{"formula": "Ru(0001) with one hcp-bound O atom per four top-layer Ru atoms (2×2 periodicity)", "case": "P atom (in PH2; bonded to 2 H, and to 3 Ru of the surface) of reacted PH3 (split into PH2 (on Ru) and H (on Ru)), adsorbed at an areal density of 0.99/nm²", "xc": "RPBE ΔSCF on r²SCAN+rVV10 geometries", "remark": "not checked against measurements; other products may be lower", "core-level P 2p3/2 binding-energy shift (relative to P bonded to 3 H in gaseous PH3, after adding the adsorbate-free surface's work function) [eV]": -2.46}
{"formula": "bare Mo(110) slab", "case": "P atom (bonded to 4 Mo of the surface) of reacted PH3 (split into P (on Mo) and 3 × H (on Mo)), adsorbed at an areal density of 0.89/nm²", "xc": "r²SCAN ΔSCF on r²SCAN+rVV10 geometries", "remark": "not checked against measurements; other products may be lower", "core-level P 2p3/2 binding-energy shift (relative to P bonded to 3 H in gaseous PH3, after adding the adsorbate-free surface's work function) [eV]": -4.43, "initial-state part of the P 2p3/2 shift (relative to P bonded to 3 H in gaseous PH3, after adding the adsorbate-free surface's work function) [eV]": 0.08, "final-state (screening) part of the P 2p3/2 shift (relative to P bonded to 3 H in gaseous PH3, after adding the adsorbate-free surface's work function) [eV]": -4.51}
{"formula": "hydroxylated α-Al2O3(0001) surface with 15.3 bridging OH groups per nm²", "case": "P atom (in Cl2P; bonded to 2 Cl, and to O of the surface) of reacted PCl3 (split into Cl2P (on O) and HCl (with H from the slab, with no bond to the surface)), adsorbed at an areal density of 0.73/nm²", "xc": "PBEsol ΔSCF on r²SCAN+rVV10 geometries", "remark": "not checked against measurements; other products may be lower", "core-level P 2p3/2 binding-energy shift (relative to P bonded to 3 Cl in gaseous PCl3) [eV]": -2.72}
{"formula": "bare C54-TiSi2(001)", "case": "P atom (in PH2; bonded to 2 H, and to Si and Ti of the surface) of reacted PH3 (split into PH2 (on Si and Ti) and H (on Si and Ti)), coverage 0.64 per nm²", "xc": "RPBE ΔSCF on r²SCAN+rVV10 geometries", "remark": "not checked against measurements; the thin slab distorts; the surface is metastable, as it has a lower form; other products may be lower", "core-level P 2p3/2 binding-energy shift (relative to P bonded to 3 H in gaseous PH3, after adding the adsorbate-free surface's work function) [eV]": -3.57}
{"formula": "bare Cu(111) slab", "case": "P atom (bonded to 3 H, and to Cu of the surface) of intact adsorbed PH3, adsorbed at an areal density of 1.14/nm²", "xc": "PBEsol ΔSCF on r²SCAN+rVV10 geometries", "remark": "not checked against measurements", "core-level P 2p3/2 binding-energy shift (relative to P bonded to 3 H in gaseous PH3, after adding the adsorbate-free surface's work function) [eV]": -1.21}
{"formula": "bare NiSi(010), in the setting Pnma, whose b is the shortest axis", "case": "P atom (in Cl2P; bonded to 2 Cl, and to 2 Si of the surface) of reacted PCl3 (split into Cl2P (on Ni and Si) and Cl (on Si)), coverage 0.89 per nm²", "xc": "PBEsol ΔSCF on r²SCAN+rVV10 geometries", "remark": "not checked against measurements; the thin slab distorts; the surface is metastable, as it has a lower form; other products may be lower", "core-level P 2p3/2 binding-energy shift (relative to P bonded to 3 Cl in gaseous PCl3, after adding the adsorbate-free surface's work function) [eV]": -3.84}